compound & system & theory & remark & energy relative to the polar Pca21 film [meV per formula unit] \\
\hline
polar orthorhombic (Pca21) HfO2 with Nd on 6.25% of the cation sites and compensating vacancies on 1.56% of the O sites & clamped to the polar phase's (111) plane at +2% biaxial strain, in its own lowest orientation, one quasi-random Hf30Nd2O63 cell & DFT (PBEsol) & not checked against measurements & 0.0 \\
Ca-doped antipolar orthorhombic Pbca ZrO$_2$ with 6.25% Ca on the cation sites and 3.12% charge-compensating O vacancies on the O sites & Zr$_{30}$Ca$_2$O$_{62}$ SQS supercell, one configuration, matched to the polar phase's (001) plane at +2% biaxial strain, own lowest-energy orientation & HSE06 on r2SCAN+rVV10 geometries & not checked against measurements; the polar phase is strongly distorted & -29.8 \\
tetragonal (P42/nmc) Hf0.5Zr0.5O2 with Y on 12.5% of the cation sites and compensating vacancies on 3.12% of the O sites & clamped to the polar phase's (001) plane at 0% biaxial strain, in its own lowest orientation, one quasi-random Hf14Zr14Y4O62 cell & DFT-LDA & the same calculation in r2SCAN+rVV10 missed its lab check; the tetragonal cell is distorted, and is tetragonal only on average & -5.5 \\
monoclinic (P21/c) HfO2 with Sc on 6.25% of the cation sites and compensating vacancies on 1.56% of the O sites & clamped to the polar phase's (111) plane at -1% biaxial strain, in its own lowest orientation, one quasi-random Hf30Sc2O63 cell & r2SCAN meta-GGA & not checked against measurements; the monoclinic phase is strongly distorted & 8.4 \\
antipolar Pbca phase of Hf$_{0.5}$Zr$_{0.5}$O$_2$ & Hf$_{16}$Zr$_{16}$O$_{64}$ SQS supercell, one configuration, matched to the polar phase's (101) plane at -3% biaxial strain, own lowest-energy orientation & HSE06 on r2SCAN+rVV10 geometries & not checked against measurements & -26.1 \\
vacancy-compensated Be-doped Pca2₁ HfO$_2$, Be on 3.12% of cation sites and vacancies on 1.56% of O sites & Hf$_{31}$BeO$_{63}$ SQS supercell, one configuration, matched to the polar phase's (001) plane at -2% biaxial strain, own lowest-energy orientation & DFT (PBEsol) & not checked against measurements & -18.7 \\
antipolar o-HfO$_2$ (Pbca) with Ti substituted at 6.25% of the cation sites & Hf$_{30}$Ti$_2$O$_{64}$ SQS supercell, one configuration, matched to the polar phase's (001) plane at 0% biaxial strain, own lowest-energy orientation & r2SCAN+rVV10 & not checked against measurements & -15.4 \\
P21/c HfO$_2$ with 6.25% of the cations replaced by La and 6.25% by Ta & Hf$_{28}$La$_2$Ta$_2$O$_{64}$ SQS supercell, one configuration, matched to the polar phase's (001) plane at +2% biaxial strain, own lowest-energy orientation & DFT-LDA & not checked against measurements & -61.0 \\
Ti-doped m-ZrO$_2$ (P21/c), 12.5 cat% Ti & Zr$_{28}$Ti$_4$O$_{64}$ SQS supercell, one configuration, matched to the polar phase's (001) plane at 0% biaxial strain, own lowest-energy orientation & r2SCAN+rVV10 & not checked against measurements & -31.9 \\
polar orthorhombic (Pca21) HfO2 with La on 6.25% of the cation sites and compensating vacancies on 1.56% of the O sites & clamped to the polar phase's (111) plane at 0% biaxial strain, in its own lowest orientation, one quasi-random Hf30La2O63 cell & DFT-LDA & not checked against measurements & 0.0 \\
Pca2₁ ZrO$_2$ with 6.25% Sn on the cation sites & Zr$_{30}$Sn$_2$O$_{64}$ SQS supercell, one configuration, matched to the polar phase's (111) plane at 0% biaxial strain, own lowest-energy orientation & r2SCAN meta-GGA & not checked against measurements & 0.0 \\
tetragonal (P42/nmc) phase of HfO$_2$ doped with Sc on 12.5% of cation sites, with 3.12% of the O sites vacant for charge compensation & Hf$_{28}$Sc$_4$O$_{62}$ SQS supercell, one configuration, matched to the polar phase's (111) plane at 0% biaxial strain, own lowest-energy orientation & HSE06 on r2SCAN+rVV10 geometries & the same calculation in r2SCAN+rVV10 missed its lab check; the tetragonal cell is distorted, and is tetragonal only on average & 12.6 \\
Lu-doped antipolar orthorhombic Pbca Hf$_{0.5}$Zr$_{0.5}$O$_2$ with 6.25% Lu on the cation sites and 1.56% charge-compensating O vacancies on the O sites & Hf$_{15}$Zr$_{15}$Lu$_2$O$_{63}$ SQS supercell, one configuration, matched to the polar phase's (001) plane at 0% biaxial strain, own lowest-energy orientation & DFT-LDA & not checked against measurements & -11.2 \\
O-deficient, Ca-doped monoclinic HfO$_2$ (P21/c), 6.25% of cation sites holding Ca and 3.12% of O sites empty for charge neutrality & Hf$_{30}$Ca$_2$O$_{62}$ SQS supercell, one configuration, matched to the polar phase's (001) plane at 0% biaxial strain, own lowest-energy orientation & DFT-LDA & not checked against measurements & -23.1 \\
nitrogen-doped polar orthorhombic ZrO$_2$ (space group Pca2_1), N on 3.12% of anion sites, compensating V_O on 1.56% of O sites & lattice-matched to the (001) plane of the polar phase at 0% biaxial strain, in its own lowest-energy orientation, Zr$_{32}$O$_{61}$N$_2$ supercell & DFT-LDA & not checked against measurements & 0.0 \\
vacancy-compensated Y-doped Pca2₁ HfO$_2$, Y on 6.25% of cation sites and vacancies on 1.56% of O sites & Hf$_{30}$Y$_2$O$_{63}$ SQS supercell, one configuration, matched to the polar phase's (001) plane at -1% biaxial strain, own lowest-energy orientation & DFT-LDA & not checked against measurements & 0.0 \\